Calculated properties

We ran r2SCAN+rVV10 on NiScSi2 in Cmcm and found that its ρ_calc is 4.54 g cm⁻³, its formation energy with respect to competing phases is -10 meV per atom, its energy of cohesion is 5.47 eV atom⁻¹ and its DOS at the Fermi level is 0.36 per eV per atom.
When Ba2BiNbO6 in Cmc21 is calculated with LAK, the ρ_calc is 5.58 g cm⁻³.
We ran r2SCAN on AlCoO3 in R-3 (spin polarization neglected) and found that its ρ_calc is 5.22 g cm⁻³ and its energy of cohesion is 5.64 eV atom⁻¹.
As measured, BeO (P63mc) has a density of 3 g/cm³ (fiber) and a cohesive energy of 6.12 eV per atom (heats of formation). We ran r2SCAN on zinc-blende BeO (spin polarization neglected) and found that its ρ_calc is 3.04 g cm⁻³ and its energy of cohesion is 6.29 eV atom⁻¹.
We ran r2SCAN+U on O5Sc2V in P1 and found that its ρ_calc is 4.16 g cm⁻³ and its formation energy with respect to competing phases is -3 meV per atom.
When C2NbRe2 in R-3m is calculated with r2SCAN, the ρ_calc is 14.13 g cm⁻³, the energy of cohesion is 7.43 eV atom⁻¹ and the DOS at the Fermi level is 0.318 per eV per atom.
When Cr19O48 in P-1 is calculated with r2SCAN+U, the ρ_calc is 2.80 g cm⁻³ and the formation energy with respect to competing phases is 41 meV per atom.
We ran r2SCAN on Mg26O25 in Pmmm and found that its ρ_calc is 3.03 g cm⁻³, its formation energy with respect to competing phases is 122 meV per atom, its energy of cohesion is 5.06 eV atom⁻¹ and its DOS at the Fermi level is 0.05 per eV per atom.
When P2SiSr in I-42d is calculated with r2SCAN, the ρ_calc is 3.21 g cm⁻³, the formation energy with respect to competing phases is 16 meV per atom and the energy of cohesion is 4.14 eV atom⁻¹.
When CuPt7Sn8Te8 in P1 is calculated with r2SCAN+rVV10, the ρ_calc is 10.02 g cm⁻³, the formation energy with respect to competing phases is 30 meV per atom and the energy of cohesion is 4.45 eV atom⁻¹.
We ran r2SCAN+rVV10 on ordered Ga0.25Al0.75N in Pmn21 and found that its ρ_calc is 4.05 g cm⁻³, its formation energy with respect to competing phases is 2 meV per atom and its energy of cohesion is 5.62 eV atom⁻¹.
In the lab, LiF (Fm-3m) shows a density of 2.6 g/cm³ (single crystal, 293 K) and a cohesive energy of 4.35 eV per atom (single crystal). We ran r2SCAN on LiF in P63/mmc and found that its ρ_calc is 2.65 g cm⁻³ and its energy of cohesion is 4.34 eV atom⁻¹.
When Nb2S11Tl4 in C2 is calculated with r2SCAN, the ρ_calc is 4.64 g cm⁻³, the formation energy with respect to competing phases is 27 meV per atom and the energy of cohesion is 3.80 eV atom⁻¹.
We ran r2SCAN on CaHf15O31 in P1 and found that its ρ_calc is 9.43 g cm⁻³, its formation energy with respect to competing phases is 65 meV per atom and its energy of cohesion is 7.67 eV atom⁻¹.
We ran r2SCAN+rVV10 on Be6I13Li in R-3 and found that its ρ_calc is 4.53 g cm⁻³ and its energy of cohesion is 2.83 eV atom⁻¹.
We ran r2SCAN on AsC3Ti4 in P63/mmc and found that its ρ_calc is 5.38 g cm⁻³, its formation energy with respect to competing phases is 2 meV per atom, its energy of cohesion is 6.56 eV atom⁻¹ and its DOS at the Fermi level is 0.46 per eV per atom.
We ran r2SCAN on AsPd38Zn6 in Amm2 and found that its ρ_calc is 11.20 g cm⁻³, its formation energy with respect to competing phases is 33 meV per atom, its energy of cohesion is 3.92 eV atom⁻¹ and its DOS at the Fermi level is 0.99 per eV per atom.
We ran r2SCAN on Ag2AlTi2 in I4/mmm and found that its ρ_calc is 6.72 g cm⁻³, its formation energy with respect to competing phases is 40 meV per atom, its energy of cohesion is 3.91 eV atom⁻¹ and its DOS at the Fermi level is 0.63 per eV per atom.
When NaSnP in P63mc is calculated with r2SCAN, the ρ_calc is 3.74 g cm⁻³, the formation energy with respect to competing phases is -45 meV per atom and the energy of cohesion is 2.97 eV atom⁻¹.
When Cs9K3Mn2W4O24 in P-1 is calculated with r2SCAN+U, the ρ_calc is 4.69 g cm⁻³ and the formation energy with respect to competing phases is 4 meV per atom.
We ran r2SCAN on Ba4Ta2S9 in C2/c and found that its ρ_calc is 4.73 g cm⁻³ and its formation energy with respect to competing phases is 11 meV per atom.
We ran r2SCAN+rVV10 on ordered Mg0.2Cd0.8O in R-3m and found that its ρ_calc is 7.56 g cm⁻³, its formation energy with respect to competing phases is 38 meV per atom and its energy of cohesion is 3.76 eV atom⁻¹.
When Ag2Cd2InO12V3 in Cc is calculated with r2SCAN, the ρ_calc is 5.51 g cm⁻³, the formation energy with respect to competing phases is 4 meV per atom and the energy of cohesion is 4.83 eV atom⁻¹.
We ran r2SCAN on YCF in C2/m and found that its ρ_calc is 4.70 g cm⁻³, its formation energy with respect to competing phases is 51 meV per atom, its energy of cohesion is 6.42 eV atom⁻¹ and its DOS at the Fermi level is 0.18 per eV per atom.
When half-Heusler GeIrTa is calculated with r2SCAN, the ρ_calc is 13.82 g cm⁻³, the formation energy with respect to competing phases is -194 meV per atom and the energy of cohesion is 6.99 eV atom⁻¹.
When AgGeNa3Nb2O12Te in C2 is calculated with r2SCAN, the ρ_calc is 4.68 g cm⁻³, the formation energy with respect to competing phases is 82 meV per atom and the energy of cohesion is 4.93 eV atom⁻¹.
Experimentally, CNb (Fm-3m) has a density of 7900 kg/m³, or 7.9 g/cm³ and a cohesive energy of 1570 kJ/mol (B1). When rock-salt CNb in Fm-3m is calculated with r2SCAN, the ρ_calc is 7.74 g cm⁻³, the formation energy with respect to competing phases is 8 meV per atom, the energy of cohesion is 7.65 eV atom⁻¹ and the DOS at the Fermi level is 0.35 per eV per atom.
When GeLu2Pt in P21/m is calculated with r2SCAN, the ρ_calc is 12.06 g cm⁻³, the energy of cohesion is 5.73 eV atom⁻¹ and the DOS at the Fermi level is 0.158 per eV per atom.
We ran r2SCAN on CuFO3S in C2/m and found that its ρ_calc is 3.12 g cm⁻³, its formation energy with respect to competing phases is 104 meV per atom and its energy of cohesion is 3.96 eV atom⁻¹.
We ran r2SCAN+rVV10 on Br6Rb2Ru in Fm-3m and found that its ρ_calc is 4.52 g cm⁻³, its formation energy with respect to competing phases is -56 meV per atom and its energy of cohesion is 3.08 eV atom⁻¹.
We ran r2SCAN on ordered Ga0.5Al0.5P in R3m and found that its ρ_calc is 3.23 g cm⁻³, its formation energy with respect to competing phases is 3 meV per atom and its energy of cohesion is 3.94 eV atom⁻¹.
We ran r2SCAN+rVV10 on Cl8In2Mg3 in P-3m1 and found that its ρ_calc is 2.78 g cm⁻³ and its energy of cohesion is 3.45 eV atom⁻¹.